Compound, Symmetry, Method, Result
AgTeO4, Pca2_1, r²SCAN, electric field gradient (EFG) Vzz at silver nuclei -8.09 ×10²¹ V/m²; EFG asymmetry (Ag) 0.78; electric field gradient (EFG) Vzz at tellurium nuclei -17.6 ×10²¹ V/m²; EFG asymmetry (Te) 0.21
LaGeI, P-3m1, r²SCAN+rVV10, "free-carrier plasma frequency 2.76 eV; rms band velocity at the Fermi level 4.91 ×10⁵ m/s; interconnect figure of merit ρλ 35.7 ×10⁻¹⁶ Ω m²; minimum plasma frequency 0.39 eV; ωp,max 3.37 eV; best-axis ρλ 24.0 ×10⁻¹⁶ Ω m²"
Ba8As3PCl4, R-3m, HSE, computed fundamental gap including spin–orbit effects 1.68 eV
RbCaSnCl5, C2/c, r²SCAN+rVV10, 4p-projected electron count per Rb site in the occupied bands 6.0; VBM-referenced center of mass of the occupied Rb 4p partial DOS -9.53 eV; 5s-projected electron count per Sn site in the occupied bands 1.9; VBM-referenced center of mass of the occupied Sn 5s partial DOS -4.40 eV; 5p-projected electron count per Sn site in the occupied bands 1.4; 3p-projected electron count per Cl site in the occupied bands 5.6